Calculated properties

At the HSE06 level, Zn₂Ag₃CuSi₂S₈ [C2] shows an energy of mixing from Cu2ZnSiS4 and Ag2ZnSiS4 in the I-4 structure of 3.857 meV/atom. According to AM05, CuAgZnSiS4 [I-4] (remark: doubtful: it includes the strain energy of another functional's geometry) has an energy of mixing from Cu2ZnSiS4 and Ag2ZnSiS4 in the I-4 structure of -0.751 meV/atom.